Simulation summary

1. ordered In0.25Ga0.75Sb (Pm), -3% uniaxial strain along [001]: DFT (PBE) a 7.368 Å, b-axis lattice constant 4.504 Å, lattice constant c 7.496 Å, theoretical density 5.413 g cm⁻³, ⟨dNN⟩ 2.688 Å, smallest first-neighbour distance of antimony 2.639 Å